Calculated properties

compound	space group	case	method	remark	result
Zn substituting for Al at the Σ3 (112)[1-10] symmetric tilt grain boundary in NiAl with the CsCl structure	-	substituting on the most open Al site, one solute atom per 0.80 nm²	r²SCAN	not checked against measurements	E_seg vs. substitutional solute in bulk NiAl (E_seg < 0: segregation favored) 0.03 eV
AgCdSb	F-43m	r2SCAN structure	LAK + Boltzmann transport with a constant mean free path	not checked against measurements; without dispersion, so weakly bound layers or chains may lie too far apart	orbital MR (B ⊥ I, Bλ = 100 T nm, three-axis average) 1.5 %; orbital MR (B ⊥ I, Bλ = 1000 T nm, three-axis average) 47 %; orbital Δρ/ρ (B ∥ I, three-axis average, Bℓ = 100 T nm) 1.2 %; orbital Δρ/ρ (B ∥ I, three-axis average, Bℓ = 1000 T nm) 19 %
HfCp(NMe2)3 adsorbed on α-quartz SiO2(0001) with 9.7 geminal silanols per nm²	-	coverage 0.70 per nm², reacted: HfC11H25N3 (with H2 from the surface, on O)	r2SCAN+rVV10	this method missed its lab check; other products may be lower	adsorption energy of the reacted state relative to the gas-phase molecule (negative if exothermic) -2.13 eV
NH2/NH-terminated β-Si3N4(0001) (6.0 NH2 nm⁻², 6.0 NH nm⁻²)	-	band of the antisymmetric N-C stretch of CH3 bonded to N (mixed with the skeletal bend at Si bonded to two C and two N; one mode per cell) at the reacting site after the step N-H* + SiMe2(NMe2)2 → N-SiMe2(NMe2)* + HNMe2, 1.5 nm² cell	GGA-PBEsol	not checked against measurements; the product may have lower forms; rough, from few k-points	infrared band strength per cell, summed over the two in-plane axes 51 km/mol
MoO2Cl2* → MoOCl2* + O* on Mo(110) precovered with 7.1 NH/nm²	-	1.12 nm² cell	r2SCAN+rVV10//rev-vdW-DF2	the same calculation in rev-vdW-DF2 missed its lab check on clean surfaces' barriers; the layer has a lower arrangement that the search missed; the layer rearranges into a higher form than its reference, and a lower one may exist; the search may have missed a lower arrangement of the layer	transition-state energy referenced to the vapor-phase reactant -4.41 eV; transition-state energy relative to that on the clean surface, both referenced to the gas phase 0.81 eV
CH3N(CH3)CH2C(CH3)(O)O* on Cu(111)	-	-	rev-vdW-DF2	-	net charge of the adsorbed species by Bader analysis -1.06 e; change in work function due to adsorption of one adsorbate per 0.9 nm² -0.97 eV; harmonic ν_max of the adsorbate 3025 cm^-1
HF2⁻-mediated Ga–N bond scission in the GaN model cluster Ga(OH)2(H2O)-NHGa(OH)2(H2O) in water	-	3 further explicit waters, etchant at 1 mol/L, a path on which the metal first binds the new group	PBE0-D3(BJ)/SMD//B3LYP-D4	this method missed its lab check; includes the metal's uptake of water; the metal may hold too few waters; forms with a further bridge, which can be much lower, were left out	Gibbs free energy of association of the separated reactants into the reactant complex at 25 °C -12.7 kJ mol⁻¹; ΔG‡(TS1) vs. separated reactants (Ga–F formation, 25 °C) 12.1 kJ mol⁻¹; relative free energy ΔG of IM1 at 25 °C (bond still intact, new ligand other than water at the metal centre, separated reactants taken as zero) -18.3 kJ mol⁻¹; G(TS2) − G(separated reactants) at 25 °C (TS2: Ga–F formation + 2 H transfers) -3.6 kJ mol⁻¹; free energy of intermediate 2, with the bond unbroken and a new non-aqua ligand on the metal centre, relative to the isolated reactants at 25 °C -31.2 kJ mol⁻¹; G_rel of the 3rd TS (Ga-N bond-breaking step, T = 25 °C, zero at isolated reactants) 24.9 kJ mol⁻¹
amorphous InGaZnO4	-	O atom (bonded to 2 In and 1 Zn; 3.70 Å from the defect) at an O vacancy holding one H (charge +1; as H on metal; the missing O was bonded to 3 In; nearest metals In at 2.0 Å, In at 2.1 Å, In at 2.3 Å, Zn at 3.1 Å and In at 3.1 Å)	LAK on r2SCAN geometries	such values missed their lab check; a learned potential made the glass	¹⁷O C_Q 2.86 MHz
elementary step CH3C(CH2)OH* → CH3C(CH)OH* + H* on the Si-terminated (011) surface of MnP-type RhSi (axes b < a < c)	-	-	RPBE//rev-vdW-DF2	not checked against measurements	reaction energy E_rxn, non-interacting separate adsorbates -0.20 eV
bare wurtzite ZnO(10-10)	-	ordered monolayer of the phosphonic acid C18H39O3P (R-PO(OH)2 → RPO3H* + H*, R = octadecyl, H* on a surface anion), 3.98 molecules per nm², 2 per cell	BEEF-vdW on rev-vdW-DF2 geometries	not checked against measurements; a proton has passed between the heads, so the equation gives their average form	ΔE_rxn per molecule (vs uncoated surface + gas, negative if favourable) -3.66 eV
the reaction C2H5* → CH3* + CH2* on Al/Co-terminated CoAl(110)	-	-	harmonic transition-state theory on optB88-vdW//rev-vdW-DF2	the same calculation in rev-vdW-DF2 missed its lab check on barriers	log10 of the rate constant of the forward reaction in s⁻¹ at 200 °C 1.1; log10 of the rate constant of the forward reaction in s⁻¹ at 300 °C 3.2; log10 of the rate constant of the forward reaction in s⁻¹ at 400 °C 4.6; log10 kb (s⁻¹ per site, unit coverages) at 300 °C 2.8
wurtzite GaN	P6_3mc, hexagonal	Co-for-Ga substitution, charge 0, spin 2, about Cs symmetry, nucleus: Co with 4 N at 1.94 to 1.96 Å, part of the defect and with the most spin	HSE	-	integrated spin magnetization in the atom's Voronoi volume 3.041 electrons; s-projected spin magnetization within the atom's PAW sphere 0.002 electrons; p-orbital spin population in the atom's PAW sphere 0.102 electrons; atomic d spin population ρd (PAW sphere) 2.880 electrons
Ag_Ir in IrAl(110) (Al/Ir-terminated, site depth 0.3 Å)	-	-	rev-vdW-DF2	-	Ag height above the topmost atoms of the clean surface 0.09 Å; Δr(Ag) relative to the lattice site 0.34 Å; r(Ag–nearest Al) 2.71 Å; r(Ag–nearest Ir) 2.94 Å; Bader net atomic charge Q(Ag) -0.65 e; maximum displacement of the host atoms 0.11 Å
gaseous GeH(OH)2⁻	-	singlet, anion of: hydridodihydroxogermanium	ωB97X-D3(BJ)	-	Ge partial atomic charge (Hirshfeld) -0.12 e; net Hirshfeld charge on the single-atom hydrogen ligand of the central germanium -0.18 e; Hirshfeld group charge of each hydroxido ligand -0.35 e
gaseous InMe2(NMe3)	-	name: dimethyl(trimethylamine)indium	ωB97M-V//ωB97X-D3(BJ)	-	contribution of indium 5p atomic orbitals to the molecular orbital that loses an electron on vertical ionization 44 %; contribution of indium 5s atomic orbitals to the molecular orbital that loses an electron on vertical ionization 25 %; contribution of carbon 2p atomic orbitals to the molecular orbital that loses an electron on vertical ionization 16 %; contribution of hydrogen 1s atomic orbitals to the molecular orbital that loses an electron on vertical ionization 5 %; share of the vertical-ionization hole orbital not accounted for by the isolated atoms' occupied shells 7 %; r_rms of the orbital vacated on vertical ionisation 2.0 Å
zinc-blende InP	F-43m	-	GGA-PBEsol	-	isotropic on-site force constant of In 8.9 eV/Å²